Calculated properties

Task: estimate the PBEsol on HSE06 geometries result for F at the O position in ferroelectric orthorhombic HfO<sub>2</sub> (0 charge state, spin-1/2, at the O site with 3 Hf neighbors at an average distance of 2.10 Å, near-C1 symmetry) (remark: this charge is never the stable one; the electron may be partly the host's own).
Answer: net spin on all the F atoms 0.01 electrons, net spin on all the Hf atoms 0.64 electrons and net spin on all the O atoms 0.35 electrons

Q: What does DD-PBE0 on HSE06 geometries give for F on O's site next to a vacancy of O in HfZrO4 in Pc (polar orthorhombic phase, Hf and Zr in alternate (001) planes, charge 0, spin 1/2, on the O site with 2 Hf and 1 Zr at a mean 2.11 Å and the O site with 2 Hf and 2 Zr at a mean 2.19 Å, about C1 symmetry)?
A: The net spin on all the F atoms is 0.01 electrons, the net spin on all the Hf atoms is 0.33 electrons, the net spin on all the O atoms is 0.28 electrons and the net spin on all the Zr atoms is 0.39 electrons.

Task: estimate the PBEsol on HSE06 geometries result for a complex of a Si vacancy and interstitial F in diamond cubic Si (charge state -1, S = 1, approximately C_3v symmetry).
Answer: net spin on all the F atoms 0.05 electrons and net spin on all the Si atoms 1.96 electrons

Q: What does HSE06 give for a complex of F at the O position and Ge at the Si position in α-quartz SiO<sub>2</sub> (defect charge 0, electron spin 1/2, point symmetry ~C1)?
A: The net spin on all the F atoms is 0.00 electrons, the net spin on all the Ge atoms is 0.54 electrons, the net spin on all the O atoms is 0.45 electrons and the net spin on all the Si atoms is 0.01 electrons.

Q: What does HSE06 give for a complex of F at the O position and a missing Sn atom in tetragonal rutile SnO<sub>2</sub> (defect charge -2, electron spin 1/2, point symmetry ~C1)?
A: The net spin on all the F atoms is 0.00 electrons, the net spin on all the O atoms is 1.01 electrons and the net spin on all the Sn atoms is -0.01 electrons.

Task: estimate the r2SCAN on HSE06 geometries result for a complex of F at the O position and a missing Si atom in Si<sub>2</sub>N<sub>2</sub>O in Cmc2<sub>1</sub> (q = -1, S = 1, approximate C1 symmetry).
Answer: net spin on all the F atoms 0.00 electrons, net spin on all the N atoms 1.93 electrons, net spin on all the O atoms 0.03 electrons and net spin on all the Si atoms 0.05 electrons

Q: What does DD-PBE0 on HSE06 geometries give for a complex of N at the O position and interstitial F in bixbyite In<sub>2</sub>O<sub>3</sub> (defect charge -1, electron spin 1/2, point symmetry ~C1) (remark: a lower, rearranged state exists)?
A: The net spin on all the F atoms is 0.00 electrons, the net spin on all the In atoms is 0.00 electrons, the net spin on all the N atoms is 0.85 electrons and the net spin on all the O atoms is 0.16 electrons.

Q: What does HSE06 give for a complex of interstitial F and interstitial F in hexagonal GaN (q = -1, S = 1/2, approximate Cs symmetry)?
A: The net spin on all the F atoms is 0.07 electrons, the net spin on all the Ga atoms is -0.01 electrons and the net spin on all the N atoms is 0.94 electrons.